Q: What does PBEsol on r2SCAN geometries give for Ir migration by the interstitial mechanism in Hf (P63/mmc) (remark: the same calculation in r2SCAN missed its lab check; a lower path may be missing)?
A: The maximum saddle-point energy along the path, referenced to the guest atom on a substitutional site is 2.02 eV.

Task: estimate the r²SCAN result for diffusion of interstitial Zn in Ta (elemental tantalum) (P4_2/mnm) (remark: this method missed its lab check).
Answer: maximum saddle-point energy along the path, referenced to the guest atom on a substitutional site 3.70 eV

Q: What does optB86b-vdW on r2SCAN geometries give for Zn migration by the interstitial mechanism in Nb (Im-3m) (remark: the same calculation in r2SCAN missed its lab check)?
A: The maximum saddle-point energy along the path, referenced to the guest atom on a substitutional site is 3.23 eV.